DFT results

elementary step Mo(CH2CHCHCH2)3* → Mo(CH2CHCHCH2)2(CH2CHCHCH)* + H* on H-covered Mo(110) with 11.4 preadsorbed H atoms per nm², supercell area of 1.75 nm² by harmonic transition-state theory on optB88-vdW//rev-vdW-DF2 (remark: the same calculation in rev-vdW-DF2 missed its lab check on clean surfaces' barriers; the barrier may be far too high, as the path may not begin at the reactant's lowest pose; may be too fast, as any rise to the separated fragments isn't counted) -> base-10 logarithm of the forward reaction rate constant in s⁻¹ at 200 °C 2.8, base-10 logarithm of the forward reaction rate constant in s⁻¹ at 300 °C 4.6, base-10 logarithm of the forward reaction rate constant in s⁻¹ at 400 °C 5.9, common logarithm of the reaction probability per surface collision from the gas phase at 300 °C, layer blocking not included 0.0
formation of cyclo[CH2CH2CH2CHCH2CH2CHCH]* and H* from cyclo[CH2CH2CH2CH2CH2CH2CHCH]* on the Ir(100) facet by harmonic transition-state theory on r2SCAN+rVV10//rev-vdW-DF2 (remark: the same calculation in rev-vdW-DF2 missed its lab check on barriers) -> base-10 logarithm of the forward reaction rate constant in s⁻¹ at 200 °C 8.4, base-10 logarithm of the forward reaction rate constant in s⁻¹ at 300 °C 9.1, base-10 logarithm of the forward reaction rate constant in s⁻¹ at 400 °C 9.6, common logarithm of the rate constant of the back reaction in s⁻¹ per site, at 300 °C and unit coverages 5.2, log10 γ at 300 °C, γ = reaction probability per gas-surface collision 0.0
reaction Al(EtCp)Cl2* → Al(EtCp)Cl* + Cl* on Al/Ru-terminated RuAl(110) by harmonic transition-state theory on RPBE//rev-vdW-DF2 (remark: an adsorbate's ring lies on the surface, and has nearly left its metal) -> base-10 logarithm of the forward reaction rate constant in s⁻¹ at 200 °C 7.9, base-10 logarithm of the forward reaction rate constant in s⁻¹ at 300 °C 8.7, base-10 logarithm of the forward reaction rate constant in s⁻¹ at 400 °C 9.3, common logarithm of the rate constant of the back reaction in s⁻¹ per site, at 300 °C and unit coverages 9.1
reaction Rh(hfac)(CO)2* + O* → Rh(CO)2* + CF3C(O)2CHC(CF3)O* on Rh(111) precovered with 7.6 O per nm², 1.57 nm² cell, hfac: hexafluoroacetylacetonate by harmonic transition-state theory on optB88-vdW//rev-vdW-DF2 (remark: the same calculation in rev-vdW-DF2 missed its lab check on clean surfaces' barriers; the layer rearranges into a higher form than its reference, and a lower one may exist; the layer has a lower arrangement that the search missed; the search may have missed a lower arrangement of the layer; the barrier may be too low, as DFT didn't follow the whole path; DFT didn't follow the whole path; may be too fast, as any rise to the separated fragments isn't counted) -> base-10 logarithm of the per-site forward rate constant in s⁻¹ at 200 °C and unit coverages -8.9, base-10 logarithm of the per-site forward rate constant in s⁻¹ at 300 °C and unit coverages -5.3, base-10 logarithm of the per-site forward rate constant in s⁻¹ at 400 °C and unit coverages -2.8
the reaction Ru(C2H5)Cp(CO)2* + O* → Ru(C2H5)Cp(CO)* + CO2* on Ru(0001) precovered with 7.5 O per nm², 1.59 nm² cell by harmonic transition-state theory on r2SCAN+rVV10//rev-vdW-DF2 (remark: the same calculation in rev-vdW-DF2 missed its lab check on clean surfaces' barriers; an adsorbed state may be short-lived; the barrier may be far too high, as the path may not begin at the reactant's lowest pose; the barrier may be too low, as DFT didn't follow the whole path; may be too fast, as any rise to the separated fragments isn't counted) -> base-10 logarithm of the per-site forward rate constant in s⁻¹ at 200 °C and unit coverages -7.7, base-10 logarithm of the per-site forward rate constant in s⁻¹ at 300 °C and unit coverages -4.0, base-10 logarithm of the per-site forward rate constant in s⁻¹ at 400 °C and unit coverages -1.5